## Sr2HfZrO6 (space group P4/mbm)
PBEsol+U results
remark: doubtful
hole mass (harmonic mean over directions): 2.568 m_e